Relaxed structures from a DFT study of a free-standing 0.45 nm diameter [110] nanowire of ScAl (Pm-3m); 4 atoms per repeat

They can include metastable forms, forms that only their symmetry keeps from distorting, and reference structures, such as a clean host or a free molecule. Many lattices were held, and may come from another functional.

A wire (2 Al and 2 Sc atoms), relaxed in PBEsol:
4
Lattice="4.7708 0 0 0 13.9 0 0 -6.95 12.0378" pbc="T F F"
Al 4.616 2.544 5.225
Al 2.59 4.448 5.275
Sc 2.25 2.27 6.756
Sc 0.188 4.638 6.819

A wire (2 Al and 2 Sc atoms), relaxed in r2SCAN:
4
Lattice="4.7708 0 0 0 13.9 0 0 -6.95 12.0378" pbc="T F F"
Al 4.622 2.555 5.214
Al 2.585 4.437 5.264
Sc 2.255 2.241 6.766
Sc 0.181 4.667 6.831
